First-principles data

[SevenNet-0 (machine-learned potential)] trigonal Al2Ga3InP6 (P3m1, #156): ΔE_f = -0.45 eV per atom
[PBEsol] tetragonal ZrBa2Te4 (I4/mmm, #139) (remark: doubtful: it includes the strain energy of another functional's geometry): ΔE_f = -1.27 eV per atom
[LDA] tetragonal GaLiTe2 (P4/mmm, #123) (remark: doubtful: it includes the strain energy of another functional's geometry): ΔE_f = -0.31 eV per atom
[SevenNet-l3i5 (machine-learned potential)] monoclinic Zn4CdMgO6 (Cm, #8): ΔE_f = -1.55 eV per atom
[SevenNet-0 (machine-learned potential)] rhombohedral H2TaNbO6 (R3, #146): ΔE_f = -1.95 eV per atom
[LDA] Cs2RbTaO8 (I-42m): ΔE_f = -1.72 eV per atom
[r2SCAN] monoclinic Sb3GaP4 (Cm, #8) (remark: doubtful: it includes the strain energy of another functional's geometry): ΔE_f = 0.08 eV per atom
[LAK] orthorhombic Ti2ZrHfN4 (Cccm, #66) (remark: doubtful: it includes the strain energy of another functional's geometry): ΔE_f = -1.79 eV per atom
[PET-OMAD-S (machine-learned potential)] rhombohedral Pb4SeTe3 (R3m, #160): ΔE_f = -0.19 eV per atom
[PBE+U] orthorhombic MgEuSi (Pnma, #62): ΔE_f = -0.42 eV per atom
[PBEsol] cubic Al2ScLuO6 (Fm-3m, #225): ΔE_f = -3.13 eV per atom
[r²SCAN+rVV10] hexagonal BiTeF (P63mc, #186) (remark: doubtful: it includes the strain energy of another functional's geometry): ΔE_f = -1.24 eV per atom
[PBEsol] tetragonal PbZrBa2O6 (P4/mmm, #123): ΔE_f = -2.54 eV per atom
[BLYP] MoSi2 (Fm-3m): ΔE_f = 0.46 eV per atom; vs lab value: MoSi2 (I4/mmm): formation enthalpy -134 kJ/mol (298 K)
[LDA] GeSn3O8 (Pmmm) (remark: doubtful: it includes the strain energy of another functional's geometry): ΔE_f = -1.72 eV per atom
[LDA] orthorhombic VTi3Si8 (C222, #21): ΔE_f = -0.66 eV per atom
[LAK] monoclinic Zn2HgCdS4 (Cm, #8) (remark: doubtful: it includes the strain energy of another functional's geometry): ΔE_f = -0.76 eV per atom
[PBEsol] HfNbZr2S8 (C222) (remark: doubtful: it includes the strain energy of another functional's geometry): ΔE_f = -1.32 eV per atom
[PBEsol] tetragonal K4HF3 (P4/mmm, #123): ΔE_f = -2.09 eV per atom
[WC] rhombohedral AlGa2InS6 (R3, #146) (remark: doubtful: it includes the strain energy of another functional's geometry): ΔE_f = -0.72 eV per atom
[LDA] WSnS3Te (P-6m2) (remark: doubtful: it includes the strain energy of another functional's geometry): ΔE_f = -0.46 eV per atom
[PBEsol] trigonal SnMg2O3 (P-3m1, #164): ΔE_f = -2.08 eV per atom
[PET-OMat-S (machine-learned potential)] TiCr3N4 (Pm-3m) (remark: not the ground state): ΔE_f = -0.78 eV per atom
[MACE-MPA-0 (machine-learned potential)] orthorhombic AlBiO3 (Imma, #74): ΔE_f = -2.21 eV per atom